DFT results

formula, space group, case, functional, remark, result
"(0001) surface of α-Al2O3, hydroxylated with 15.3 bridging OH per nm²", -, "reaction O-H* + SiF4 → O-SiF3* + HF (first ligand exchange), computational cell spanning 1.37 nm^2", transition-state theory on rev-vdW-DF2//r²SCAN+rVV10, r2SCAN+rVV10 missed its lab check on barriers; a lower path may exist; the products lie above the transition state, log10 of the reaction rate per free site (s⁻¹) from the gas phase at 1 Torr and 400 °C 4.5; log10(k/s⁻¹) from the adsorbed state at 100 °C 8.7; log10(k/s⁻¹) from the adsorbed state at 200 °C 9.6; log10(k/s⁻¹) from the adsorbed state at 300 °C 10.1; log10(k/s⁻¹) from the adsorbed state at 400 °C 10.5
amorphous GeO2, -, "reaction Ge-O + CH3OH → Ge-OCH3 + H-O of one molecule with one Ge-O bond, at one 1.77 Å bond picked for a low transition state, with the attacked Ge bonded to 4 O, and the leaving O to 2 Ge at an angle of 124° to the bond", transition-state theory on r²SCAN+rVV10, not checked against measurements; a learned potential made the glass; other bonds change too; no tunnelling or back reaction, "lg r at 400 °C (reaction frequency r per bond in s⁻¹, gas uptake equilibrated at 1 bar) 6.2; lg r at 900 °C (reaction frequency r per bond in s⁻¹, gas uptake equilibrated at 1 bar) 5.5"
α-cristobalite SiO2(101) with a single-silanol density of 4.9 nm⁻², -, "band of the O-H stretch of hydrogen-bonded OH bonded to Si (the higher in wavenumber of 2 such; one mode per cell) at the reacting site after the step Hf-O-H* + InMe3 → Hf-O-InMe2* + CH4 (earlier: HfCl4 binds at O-H and loses Cl as HCl, then H2O replaces the grafted group's Cl with OH, releasing HCl (three times)), slab model with a cell area of 1.6 nm²", DFT-PBEsol, not checked against measurements; noisy force constants; the product may have lower forms, absolute IR intensity A per cell (E-field perpendicular to the surface) 250 km/mol
rock-salt PbSe, Fm-3m, "Br on Se's site, in the growth that favours it most, with chemical potentials relative to the elements of -1.58 eV for Br and -1.33 eV for Se", r²SCAN+rVV10 with HSE06 band edges + a hydrogenic model with r²SCAN's band mass, not checked against measurements, "E_f(q = 0, E_F = E_VBM) 0.26 eV"
cubic GaAs, -, "complex formed by a N-on-As substitution and a Ga-on-As antisite defect, charge 0, spin 1, about Cs symmetry, nucleus: As with 4 Ga at 2.44 to 2.56 Å, 3.81 Å from the atom with the most spin, mean of 2 alike", hybrid DFT (HSE06), the ground state is unsure, C_Q(⁷⁵As) 17.6 MHz; asymmetry parameter η 0.33; Voronoi spin population of the atom 0.036 electrons; atomic s spin population ρ_s (PAW sphere) 0.003 electrons; PAW-sphere p spin population of the atom 0.018 electrons
the second transition state in the aqueous cleavage of the Si-N bond of Si(NH2)2(OH)-N(SiH3)2 (a cluster model of silicon nitride) by HF2⁻ with NH4⁺, -, "3 further explicit waters, etchant at 1 mol/L, its parts already together, associative path; at this point: 2 H transfers", B3LYP-D4/C-PCM, -, Si–N_LG distance (LG: leaving group) 1.746 Å; imaginary frequency magnitude 979 1/cm
oxygen interstitial (O_i) in the vicinity of the monolayer MoS2/a-HfO2 interface, -, "0.4 Å into the monolayer MoS2 from interface 1, bonded to 3 Hf at charge +1, bonded to 3 Hf at charge -2", HISS, one site in one model; shallow levels aren't counted; includes a wider rearrangement of the stack; the defect moves or rebonds away from this site; its depth differs with its charge, lowest-energy charge state when the Fermi level lies at the monolayer MoS2 valence-band edge 0.00 e; stable charge state with the Fermi level at the conduction band minimum of monolayer MoS2 -2 e
*N2O → *NO + *N on Mo(110) predosed with oxygen to 10.7 atoms nm⁻², -, periodic surface cell of 1.12 square nanometres, harmonic transition-state theory on RPBE//rev-vdW-DF2, "the layer rearranges into a higher form than its reference, and a lower one may exist; an adsorbed state may be short-lived; it may split as it lands; the layer has a lower arrangement that the search missed; the barrier may be far too high, as the path may not begin at the reactant's lowest pose; the barrier may be far too high, as the top wasn't joined to the reactant; no saddle, as the path falls straight to the products", base-10 logarithm of the forward reaction rate constant in s⁻¹ at 200 °C 8.4; base-10 logarithm of the forward reaction rate constant in s⁻¹ at 300 °C 9.4; base-10 logarithm of the forward reaction rate constant in s⁻¹ at 400 °C 10.1
N dangling bond (backed by three Ga) near the interface of Al2SiO5 on GaN(0001), -, "1.1 Å into the GaN from interface 2, the N face, (000-1), of GaN against Al2SiO5, total charge 0, reaction: N-H + H′2 → N-H′ + HH′", DFT (r2SCAN), one path at one site in one model; not checked against measurements, IS energy vs. isolated neutral passivated site + H2(g) 1.17 eV; saddle-point energy measured from the neutral passivated site and a gas-phase H2 molecule at infinite separation 2.70 eV; energy of the final state with respect to the neutral passivated site alone and a free H2 molecule 1.17 eV
amorphous In-Ga-Zn oxide (In:Ga:Zn = 1:3:6), -, "Zn atom (bonded to 4 O at 1.92 to 2.00 Å) (the higher in coupling of 2 such), defect-free, quenched sample 6", HSE06 on r²SCAN geometries, such values missed their lab check; a learned potential made the glass, ⁶⁷Zn quadrupolar coupling constant C_Q -14.1 MHz
cubic GaP, -, "complex formed by the H interstitial and a Zn-on-Ga substitution, lowest-energy structure taken separately for each charge", hybrid DFT (HSE06), it may have changed its form; not checked against measurements, "formation energy relative to the unstrained crystal at -2% biaxial strain in the (001) plane, most stable orientation, defect charge 0 96 meV"
the reaction HCOOH* → HCO* + OH* on Ir(211) precovered with 9.1 CO per nm², -, 1.09 nm² cell, optB88-vdW//rev-vdW-DF2, not checked against measurements, "reaction energy relative to isolated adsorbed species, without coadsorbate interactions 0.55 eV"
amorphous In-Ga-Zn oxide (In:Ga:Zn = 2:3:1), -, "O atom (neighbours Ga at 1.83 Å (which has 4 O), Zn at 1.89 Å (5 O), In at 2.16 Å (5 O); 2.97 Å from the defect) at an O vacancy (charge 0; the missing O was bonded to 2 In and 1 Ga; nearest metals Ga at 1.5 Å, In at 2.4 Å, In at 2.5 Å, Zn at 2.9 Å and Ga at 2.9 Å)", DFT (r2SCAN), "such values missed their lab check; a learned potential made the glass; the sign means little, as η is near 1", ¹⁷O quadrupole coupling constant (C_Q) 4.40 MHz; electric field gradient asymmetry parameter 0.97
diamond-cubic Ge, No. 227, "substitutional Au, at the measured lattice, charge 0, spin 1/2, about Cs symmetry, nucleus: Ge with 4 Ge at 2.44 to 2.45 Å, 2.44 Å from the atom with the most spin, mean of 2 alike", r²SCAN on HSE06 geometries, sensitive to the k-mesh, Voronoi spin population of the atom 0.037 electrons
baddeleyite-type HfO2, -, "complex formed by the Cu interstitial and a Sr-on-Hf substitution, charge 0, spin 1/2, about C1 symmetry, nucleus: Cu with 4 O at 1.90 to 1.93 Å and 2 Hf at 2.55 Å, part of the defect and with the most spin", hybrid DFT (HSE06), "transition-metal guests' couplings missed their lab check; the orbital term is left out, and may be large", axial hyperfine parameter b of copper-63 (A∥ = a_iso + 2b) -255 MHz
the gas-phase dissociative ionization e⁻ + SbCl3(OMe2) → SbCl2(OMe2) + Cl⁺ + 2 e⁻, -, -, r²SCAN-D4//ωB97X-D3(BJ), not checked against measurements, thermodynamic threshold energy at 0 K 16.47 eV
"Br loss from SiBrI3* to give SiI3* and Br* on Si-terminated C49-TiSi2(021) (a axis shortest, b axis longest)", -, -, harmonic transition-state theory on r²SCAN+rVV10//rev-vdW-DF2, "the same calculation in rev-vdW-DF2 missed its lab check on barriers; a lower path, on which other bonds change too, may exist; further bonds break past the saddle", base-10 logarithm of the forward reaction rate constant in s⁻¹ at 200 °C 7.2; base-10 logarithm of the forward reaction rate constant in s⁻¹ at 300 °C 8.2; base-10 logarithm of the forward reaction rate constant in s⁻¹ at 400 °C 8.9; log10 of the reaction probability per incident gas molecule at 300 °C -4.6
baddeleyite (ZrO2), -, "complex formed by a Ta-on-Zr substitution and a Sc-on-Zr substitution, charge -1, spin 1/2, about C1 symmetry, nucleus: Zr with 7 O at 2.05 to 2.28 Å, 3.45 Å from the atom with the most spin", PBEsol on HSE06 geometries, not checked against measurements, e²qQ/h (⁹¹Zr) -21.8 MHz
a-InZnO (In:Zn = 1:5), -, "Zn atom (bonded to 4 O; 3.24 Å from the defect) at an O vacancy holding one H (charge +1; as H on metal; the missing O was bonded to 2 In and 2 Zn; nearest metals Zn at 1.9 Å, In at 2.2 Å, In at 2.4 Å, Zn at 2.7 Å and Zn at 3.6 Å)", LAK on r²SCAN geometries, such values missed their lab check; a learned potential made the glass, ⁶⁷Zn quadrupolar coupling constant C_Q -18.7 MHz
wurtzite ZnO, No. 186, "complex formed by a vacant Zn site and a N-on-O substitution, total magnetic moment 2 μB for q = -1 and 1 μB for q = -2", DFT (r2SCAN), one charge is never the lowest (negative U); this method missed its lab check, ε(2-/-) − E_v 0.73 eV; E_c − ε(2-/-) 0.53 eV
reaction Ru(chd)(CO)3* → Ru(cyclo[CH2CHCHCHCHCH])(CO)3* + H* on Ru(10-15) precovered with 1.2 chd per nm², -, "1.69 nm² cell, chd: 1,3-cyclohexadiene", optB88-vdW//rev-vdW-DF2, "the same calculation in rev-vdW-DF2 missed its lab check on clean surfaces' barriers; an adsorbed state may be short-lived; no saddle, as the path falls straight to the products", energy of the highest point on the proposed path relative to the adsorbed reactant 0.34 eV
a-GaZnO (Ga:Zn = 1:1), -, "O atom (neighbours Zn at 1.90 Å (which has 5 O), Zn at 1.94 Å (4 O), Zn at 1.95 Å (4 O)), defect-free, melt-quenched sample 5, broadened by 1 eV, energy scale aligned to the experimental peak of ZnO", LAK with a full core hole on r²SCAN geometries, such values missed their lab check; a learned potential made the glass, "O K-edge onset energy (σ = 0.25 Mb) 531.54 eV; O K-edge XAS intensity-weighted average energy (IWAE, 528–548 eV) 538.38 eV; position of the 1st of 4 absorption peaks at the O K edge 534.5 eV; absorption peak position E_peak at the O K edge (peak 2 of 4) 537.4 eV; position of the 3rd of 4 oxygen K-edge X-ray absorption peaks 540.3 eV; energy position of peak 4 of 4 in the O K-edge X-ray absorption near-edge structure 544.0 eV"
4H-SiC, No. 186, "complex formed by interstitial C and a S-on-C substitution, 4H polytype, charge +1, spin 1/2, on the hexagonal site of C, about C1 symmetry, nucleus: C with 1 C at 1.42 Å and 2 Si at 1.73 to 1.97 Å, part of the defect and with the most spin", r²SCAN on HSE06 geometries, in a test radical the isotropic part was over 25% off the all-electron value, ¹³C Fermi contact term a 79.5 MHz; anisotropic ¹³C HFC A_aniso (A∥ = A_iso + 2A_aniso) 50.6 MHz
amorphous In-Ga-Zn oxide (In:Ga:Zn = 5:1:3), -, "O atom (bonded to 3 In; 2.71 Å from the defect) at an O vacancy holding two H (charge 0; as two H on metals; the missing O was bonded to 2 In and 2 Zn; nearest metals In at 2.1 Å, Zn at 2.3 Å, In at 2.4 Å, Zn at 2.6 Å and Zn at 3.7 Å)", LAK on r²SCAN geometries, such values missed their lab check; a learned potential made the glass, ¹⁷O quadrupole coupling constant (C_Q) 3.86 MHz